DFT results

Within optB88-vdW, monoclinic Zn2VSe2S2 (C2) (superlattice, 1/1 stacking) is found to have a volume of 22 Å³/atom.
Within LDA, tetragonal Ca2Pb2AsP (P4mm) is found to have a volume of 26 Å³/atom.
Within GGA-PBEsol, rhombohedral MgCdGe2P4 (R3m) (superlattice, 1/1 stacking) is found to have a calculated band gap of 0.0 eV.
Within HSE06+D3, monoclinic Al2SeSBr2 (Pm) is found to have an onset of strong absorption (10 per μm) of 5.363 eV, a reflectance at 589 nm of 11.77 %, a refractive index at 589 nm of 2.045, an extinction coefficient at 589 nm of 0.000, a refractive index at 193 nm of 3.085 and an extinction coefficient at 193 nm of 0.909.
Within MS2, cubic TaCo4Cu (F-43m) is found to have a calculated band gap of 0.0 eV.
Zr2Ir4SnSi (Amm2) (1 + 1 superlattice) was studied in MGGAC, where its density of states within about 0.4 eV of the Fermi level equals 0.524 states/eV per atom.
Within PBEsol+D3, rhombohedral CsLaS2 (R-3m) is found to have a calculated band gap of 2.3 eV.
Ba2HFI2 (P21/m) (2 + 2 superlattice) was studied in GGA-PBEsol, where its electron effective mass equals 0.60 m_e.
rhombohedral ordered Cd0.5Hg0.5S (R3m) was studied in HSE06@PBE, where its calculated band gap equals 1.0 eV.
TiIrRh (P2/c) (2 + 2 superlattice) was studied in MACE-MPA-0 (machine-learned potential), where its volume equals 15 Å³/atom.
Within PBEsol+DMFT, tetragonal TaRh (P4/mmm) is found to have a largest lasting moment of a d shell in the paramagnet of 0.022 μB, a largest instantaneous moment of a d shell of 1.254 μB and a mass enhancement of the quasiparticles of 1.035.
Mg3ZnSe2Te2 (Pmm2) was studied in r2SCAN+D4, where its volume equals 28 Å³/atom.